We ran GGA-PBEsol on the (10-10) surface of Mn3Sn (P63/mmc) (9.3 Å film) (remark: doubtful) and found that its work function is 4.44 eV. When WPt2(001) (Cmcm, orthorhombic) (9.0 Å thin film) is calculated with r2SCAN+SOC, the work function is 5.38 eV. We ran rev-vdW-DF2 on the (11-20) surface of TaNb2WC4 (R3m) (4.7 Å film) and found that its work function is 4.57 eV. When a nanosheet of TaNiTe2 (Pmna, orthorhombic) (2 ML) is calculated with r2SCAN+rVV10, the work function is 4.41 eV. When Bi3SbTe2(010) (C2/c, monoclinic) (20.9 Å thin film) is calculated with GGA-PBEsol, the work function is 4.00 eV. We ran GGA-PBEsol on WGe2(100) (Pnma, orthorhombic) (9.5 Å thin film) and found that its work function is 4.96 eV. We ran r²SCAN on the (010) surface of La3Rh4Ga2 (C2/m) (8.4 Å film) and found that its work function is 3.18 eV. When TaAu5(100) (C2/m, monoclinic) (11.9 Å thin film) is calculated with r2SCAN+rVV10, the work function is 4.60 eV. When Ni2GaS3(010) (Cc, monoclinic) (5.4 Å thin film) is calculated with GGA-PBEsol, the work function is 5.42 eV. We ran GGA-PBEsol on the (10-10) surface of La6RhCo2 (P-31m) (12.1 Å film) and found that its work function is 2.88 eV. We ran HSE on a (10-11)-oriented film of LaCu2P2 (approximately 12 Å thick, indexed in the ordered unit cell, with Hf on the outermost La sites) and found that its work function is 5.19 eV. When Hf2CoAu(010) (P21/m, monoclinic) (8.3 Å thin film) is calculated with HISS, the work function is 3.97 eV. When a (001)-oriented film of HfGe (with a thickness of about 10 Å) is calculated with LDA, the work function is 3.87 eV. We ran r²SCAN on Sn2AsTe(11-20) (R-3m, rhombohedral) (6.3 Å thin film) and found that its work function is 4.59 eV. We ran rev-vdW-DF2 on the (110) surface of Y5Ir4In (P4/mmm) (4.7 Å film) and found that its work function is 3.50 eV. When a (110) film of Pd8ZnIn2 (about 12 Å thick (on the ordered crystal's own axes), with Cd for the outermost In) is calculated with r²SCAN, the work function is 4.51 eV. When Mg2Ru2Sn(100) (P4/mbm, tetragonal) (9.9 Å thin film) is calculated with r2SCAN+SOC, the work function is 3.88 eV. We ran HSE on a (110)-oriented film of SrLa4Ag5 (with a thickness of about 8 Å) and found that its work function is 2.86 eV. When a (100)-oriented film of Tc2P3 (approximately 10 Å thick, with As on the outermost P sites) is calculated with r²SCAN, the work function is 5.06 eV. When the (010) surface of Nb5Mo (Cmmm) (6.8 Å film) is calculated with r²SCAN, the work function is 4.61 eV. We ran WC on PtNi2CuAl2(110) (P4mm, tetragonal) (4.1 Å thin film) and found that its work function is 4.87 eV. When Hf3Ru2Ir(101) (P4/mmm, tetragonal) (9.2 Å thin film) is calculated with r²SCAN, the work function is 3.48 eV. We ran mBEEF on ScAlGe(100) (Cmcm, orthorhombic) (3.9 Å thin film) and found that its work function is 3.87 eV. We ran HSE on Mn2Fe5Al(100) (I4/mmm, tetragonal) (9.7 Å thin film) (remark: doubtful: the run may have ended in a false, metastable or unconverged electronic or spin state) and found that its work function is 4.44 eV. We ran rev-vdW-DF2 on the (110) surface of Hf2Zr3C2N3 (I4/mmm) (9.2 Å film) and found that its work function is 3.03 eV. We ran BLYP on a (101)-oriented film of CaY4Pt5 (thickness ≈ 10 Å, indexed as {510} in the underlying cubic cell, Pd substituted for the outermost Pt) and found that its work function is 2.75 eV. When Ni2CuAl(110) (Pmmm, orthorhombic) (10.3 Å thin film) is calculated with r²SCAN, the work function is 4.91 eV. We ran LDA on RuPt2Ni2Al5(110) (P4mm, tetragonal) (8.5 Å thin film) and found that its work function is 5.03 eV. When RhBi2(010) (P-1, triclinic) (12.8 Å thin film) is calculated with GGA-PBEsol, the work function is 4.20 eV. When the (110) surface of SrLa5In4 (P4/mmm) (5.5 Å film) is calculated with r²SCAN, the work function is 2.97 eV. When the (010) surface of FeSb2 (Pnnm) (9.6 Å film) is calculated with GGA-PBEsol, the work function is 4.69 eV. When a (0001)-oriented film of RuIr2Co2 (approximately 10 Å thick, indexed in the ordered unit cell, with Rh on the outermost Ir sites) is calculated with LDA, the work function is 5.37 eV.